Calculated properties

Calculations on the reaction Co(acac)2(g) + SiCl4(g) + 3 H2(g) → CoSi(s) + 2 CH2CCHCCH(g) + 4 HCl(g) + 4 H2O(g) (acac: acetylacetonate) with RPBE//rev-vdW-DF2 (remark: this method missed its lab check, putting depositions too far uphill) yield an electronic reaction energy of 7.88 eV, a reaction free energy with each gas at 1 bar (200 °C) of 3.35 eV, a reaction free energy with each gas at 1 bar (300 °C) of 2.45 eV and a reaction free energy with each gas at 1 bar (400 °C) of 1.56 eV.
Calculations on the reaction Ru(cymene)(chd)(g) + CH3OH(g) + 33/2 O2(g) → Ru(s) + 17 CO2(g) + 13 H2(g) (chd: 1,3-cyclohexadiene, cymene: p-cymene) with RPBE//rev-vdW-DF2 (remark: this method missed its lab check, putting depositions too far uphill) yield an electronic reaction energy of -63.21 eV, a reaction free energy with each gas at 1 bar (200 °C) of -71.45 eV, a reaction free energy with each gas at 1 bar (300 °C) of -72.75 eV and a reaction free energy with each gas at 1 bar (400 °C) of -74.10 eV.
Calculations on the reaction RuCl4(g) → 1/2 [RuCl4]2(g) with optB88-vdW//rev-vdW-DF2 (remark: this method missed its lab check, putting depositions too far uphill) yield an electronic reaction energy of -0.55 eV, a reaction free energy with each gas at 1 bar (200 °C) of -0.12 eV, a reaction free energy with each gas at 1 bar (300 °C) of -0.04 eV and a reaction free energy with each gas at 1 bar (400 °C) of 0.04 eV.
Calculations on the net ALD reaction W(C$_6$H$_6$)$_2$(g) + 4 SiH$_3$Cl(g) → WSi$_2$(s) + 6 H$_2$(g) + 6 C$_2$H$_2$(g) + 2 SiCl$_2$(g) with optB88-vdW//rev-vdW-DF2 (remark: this method missed its lab check, putting depositions too far uphill) yield an electronic reaction energy of 13.11 eV, a reaction free energy with each gas at 1 bar (200 °C) of 5.93 eV, a reaction free energy with each gas at 1 bar (300 °C) of 4.60 eV and a reaction free energy with each gas at 1 bar (400 °C) of 3.26 eV.
Calculations on the reaction Ni(EtCp)2(g) + 2 SiH3N(CH3)2(g) → NiSi2(s) + 2 cyclo[C(CCH2)CHCHCHCH](g) + 2 CH3NCH2(g) + 7 H2(g) with RPBE//rev-vdW-DF2 (remark: this method missed its lab check, putting depositions too far uphill) yield an electronic reaction energy of 6.09 eV, a reaction free energy with each gas at 1 bar (200 °C) of -0.07 eV, a reaction free energy with each gas at 1 bar (300 °C) of -1.10 eV and a reaction free energy with each gas at 1 bar (400 °C) of -2.14 eV.
Calculations on the reaction Ir(CH2CHCH2)3(g) + 3/2 Al(CH3)2Cl(g) → IrAl(s) + 1/2 AlCl3(g) + 3 CH3CHCH2(g) + 3/2 C2H2(g) + 3/2 H2(g) with r²SCAN+rVV10//rev-vdW-DF2 (remark: this method missed its lab check, putting depositions too far uphill) yield an electronic reaction energy of 1.11 eV, a reaction free energy with each gas at 1 bar (200 °C) of -1.92 eV, a reaction free energy with each gas at 1 bar (300 °C) of -2.47 eV and a reaction free energy with each gas at 1 bar (400 °C) of -3.02 eV.
Calculations on the reaction Ni(EtCp)2(g) + 3 AlH(CH3)2(g) → NiAl(s) + 2 Al(CH3)3(g) + 2 cyclo[C(CHCH3)CHCHCHCH](g) + 5/2 H2(g) with r²SCAN+rVV10//rev-vdW-DF2 (remark: this method missed its lab check, putting depositions too far uphill) yield an electronic reaction energy of -0.79 eV, a reaction free energy with each gas at 1 bar (200 °C) of -2.39 eV, a reaction free energy with each gas at 1 bar (300 °C) of -2.68 eV and a reaction free energy with each gas at 1 bar (400 °C) of -2.97 eV.
With r²SCAN+rVV10//rev-vdW-DF2, we obtain for the reaction IrCp(CO)2(g) + 5/12 O2(g) → Ir(s) + 5/6 CpH(g) + 17/6 CO(g) (remark: this method missed its lab check, putting depositions too far uphill) an electronic reaction energy of 0.64 eV, a reaction free energy with each gas at 1 bar (200 °C) of -1.12 eV, a reaction free energy with each gas at 1 bar (300 °C) of -1.45 eV and a reaction free energy with each gas at 1 bar (400 °C) of -1.77 eV.
With RPBE//rev-vdW-DF2, we obtain for the reaction 2 NiCp2(g) + Si3H8(g) → Ni2Si(s) + 2 cyclo[CH(SiH3)CHCHCHCH](g) + 2 CpH(g) (remark: this method missed its lab check, putting depositions too far uphill) an electronic reaction energy of -3.31 eV, a reaction free energy with each gas at 1 bar (200 °C) of -3.75 eV, a reaction free energy with each gas at 1 bar (300 °C) of -3.87 eV and a reaction free energy with each gas at 1 bar (400 °C) of -3.97 eV.
Calculations on the reaction Ru(tmm)(CO)3(g) + 4 SiHCl3(g) → RuSi(s) + 3 SiCl4(g) + 2 C2H2(g) + 3 CO(g) + 3 H2(g) (tmm: trimethylenemethane) with RPBE//rev-vdW-DF2 (remark: this method missed its lab check, putting depositions too far uphill) yield an electronic reaction energy of 5.53 eV, a reaction free energy with each gas at 1 bar (200 °C) of 1.17 eV, a reaction free energy with each gas at 1 bar (300 °C) of 0.38 eV and a reaction free energy with each gas at 1 bar (400 °C) of -0.40 eV.
Calculations on the reaction NbI5(g) + 13/2 SiH2I2(g) → NbSi2(s) + 9/2 SiI4(g) + 13/2 H2(g) with RPBE//rev-vdW-DF2 (remark: this method missed its lab check, putting depositions too far uphill) yield an electronic reaction energy of -1.01 eV, a reaction free energy with each gas at 1 bar (200 °C) of -2.31 eV, a reaction free energy with each gas at 1 bar (300 °C) of -2.54 eV and a reaction free energy with each gas at 1 bar (400 °C) of -2.78 eV.
With optB88-vdW//rev-vdW-DF2, we obtain for the reaction MoCl4(g) + 2 chd(g) → Mo(s) + 2 C6H6(g) + 4 HCl(g) (chd: 1,3-cyclohexadiene) (remark: this method missed its lab check, putting depositions too far uphill) an electronic reaction energy of 0.35 eV, a reaction free energy with each gas at 1 bar (200 °C) of -1.69 eV, a reaction free energy with each gas at 1 bar (300 °C) of -2.04 eV and a reaction free energy with each gas at 1 bar (400 °C) of -2.39 eV.
Calculations on MoCl$_4$(g) + 4/3 Si$_3$H$_8$(g) → MoSi$_2$(s) + 2 SiCl$_2$(g) + 16/3 H$_2$(g) with r²SCAN+rVV10//rev-vdW-DF2 (remark: this method missed its lab check, putting depositions too far uphill) yield an electronic reaction energy of -1.09 eV, a reaction free energy with each gas at 1 bar (200 °C) of -3.87 eV, a reaction free energy with each gas at 1 bar (300 °C) of -4.38 eV and a reaction free energy with each gas at 1 bar (400 °C) of -4.90 eV.
Calculations on the reaction Rh(MeCp)(chd)(g) + 33/2 H2(g) → Rh(s) + 12 CH4(g) (chd: 1,3-cyclohexadiene) with optB88-vdW//rev-vdW-DF2 (remark: this method missed its lab check, putting depositions too far uphill) yield an electronic reaction energy of -13.10 eV, a reaction free energy with each gas at 1 bar (200 °C) of -8.27 eV, a reaction free energy with each gas at 1 bar (300 °C) of -7.77 eV and a reaction free energy with each gas at 1 bar (400 °C) of -7.21 eV.
With r²SCAN+rVV10//rev-vdW-DF2, we obtain for the reaction 5 Al(CH3)3(g) + TiF4(g) → TiAl(s) + 4 Al(CH3)2F(g) + 7 CH3(g) (remark: this method missed its lab check, putting depositions too far uphill) an electronic reaction energy of 10.58 eV, a reaction free energy with each gas at 1 bar (200 °C) of 6.73 eV, a reaction free energy with each gas at 1 bar (300 °C) of 6.04 eV and a reaction free energy with each gas at 1 bar (400 °C) of 5.36 eV.
Calculations on the reaction Ru(tmm)(CO)3(g) + 3 [AlH(CH3)2]2(g) → RuAl6(s) + CH3C(CH2)CH3(g) + 3 CO(g) + 2 H2(g) + 12 CH3(g) (tmm: trimethylenemethane) with RPBE//rev-vdW-DF2 (remark: this method missed its lab check, putting depositions too far uphill) yield an electronic reaction energy of 20.46 eV, a reaction free energy with each gas at 1 bar (200 °C) of 10.06 eV, a reaction free energy with each gas at 1 bar (300 °C) of 8.14 eV and a reaction free energy with each gas at 1 bar (400 °C) of 6.25 eV.
With optB88-vdW//rev-vdW-DF2, we obtain for the reaction RhH(PF3)4(g) + AlH3(N(CH3)3)(g) → RhAl(s) + N(CH3)3(g) + 4 PF3(g) + 2 H2(g) (remark: this method missed its lab check, putting depositions too far uphill) an electronic reaction energy of -0.08 eV, a reaction free energy with each gas at 1 bar (200 °C) of -3.77 eV, a reaction free energy with each gas at 1 bar (300 °C) of -4.46 eV and a reaction free energy with each gas at 1 bar (400 °C) of -5.15 eV.
With r²SCAN+rVV10//rev-vdW-DF2, we obtain for the reaction 5/2 TiAl(s) + AlI3(g) → 7/4 TiAl2(s) + 3/4 TiI4(g) (remark: this method missed its lab check, putting depositions too far uphill) an electronic reaction energy of -0.98 eV, a reaction free energy with each gas at 1 bar (200 °C) of -0.70 eV, a reaction free energy with each gas at 1 bar (300 °C) of -0.65 eV and a reaction free energy with each gas at 1 bar (400 °C) of -0.60 eV.
Calculations on the reaction 1/2 [Cu(iPr-amd)]2(g) + 25/6 [AlH(CH3)2]2(g) → CuAl2(s) + 1/3 Al(iPr-amd)(CH3)2(g) + 2/3 AlH2(iPr-amd)(g) + 16/3 Al(CH3)3(g) + 7/2 H2(g) (iPr-amd: N,N'-diisopropylacetamidinate) with rev-vdW-DF2 (remark: this method missed its lab check, putting depositions too far uphill) yield an electronic reaction energy of 0.73 eV, a reaction free energy with each gas at 1 bar (200 °C) of -3.25 eV, a reaction free energy with each gas at 1 bar (300 °C) of -4.00 eV and a reaction free energy with each gas at 1 bar (400 °C) of -4.76 eV.
With rev-vdW-DF2, we obtain for the reaction TaCp(CO)4(g) + 2 SiH3CH3(g) → TaSi2(s) + 7/3 CH3CCH(g) + 4 CO(g) + 23/6 H2(g) (remark: this method missed its lab check, putting depositions too far uphill) an electronic reaction energy of 7.03 eV, a reaction free energy with each gas at 1 bar (200 °C) of 1.75 eV, a reaction free energy with each gas at 1 bar (300 °C) of 0.78 eV and a reaction free energy with each gas at 1 bar (400 °C) of -0.19 eV.
With optB88-vdW//rev-vdW-DF2, we obtain for the reaction 7 Al(CH3)3(g) + TiF4(g) → Al3Ti(s) + 4 AlF(g) + 21 CH3(g) (remark: this method missed its lab check, putting depositions too far uphill) an electronic reaction energy of 41.64 eV, a reaction free energy with each gas at 1 bar (200 °C) of 28.87 eV, a reaction free energy with each gas at 1 bar (300 °C) of 26.60 eV and a reaction free energy with each gas at 1 bar (400 °C) of 24.37 eV.
With optB88-vdW//rev-vdW-DF2, we obtain for the reaction 3 Ir(s) + SiH(CH3)3(g) → Ir3Si(s) + 1/2 C(s) + 5/2 CH4(g) (remark: not checked against measurements) an electronic reaction energy of -1.65 eV, a reaction free energy with each gas at 1 bar (200 °C) of -2.38 eV, a reaction free energy with each gas at 1 bar (300 °C) of -2.53 eV and a reaction free energy with each gas at 1 bar (400 °C) of -2.67 eV.
With optB88-vdW//rev-vdW-DF2, we obtain for the reaction 1/3 Rh(s) + CH3CH2I(g) → 1/3 RhI3(s) + 3/4 C(s) + 5/4 CH4(g) (remark: not checked against measurements) an electronic reaction energy of -1.33 eV, a reaction free energy with each gas at 1 bar (200 °C) of -1.33 eV, a reaction free energy with each gas at 1 bar (300 °C) of -1.32 eV and a reaction free energy with each gas at 1 bar (400 °C) of -1.32 eV.
Calculations on the reaction 12 Al(CH3)2Cl(g) + ScBr3(g) → Al3Sc(s) + 6 Al(CH3)Cl2(g) + 3 AlBr(g) + 18 CH3(g) with optB88-vdW//rev-vdW-DF2 (remark: this method missed its lab check, putting depositions too far uphill) yield an electronic reaction energy of 36.81 eV, a reaction free energy with each gas at 1 bar (200 °C) of 26.64 eV, a reaction free energy with each gas at 1 bar (300 °C) of 24.87 eV and a reaction free energy with each gas at 1 bar (400 °C) of 23.11 eV.